{"formula": "TiPt₂", "case": "(010) thin film, roughly 8 Å in thickness, outermost Pt sites occupied by Ag", "xc": "DFT-r2SCAN", "density of states within about 0.2 eV of the Fermi level [states/eV per atom]": 0.677, "spin polarisation near the Fermi level [%]": 17.20, "largest spin moment on one atom [μB]": 0.910}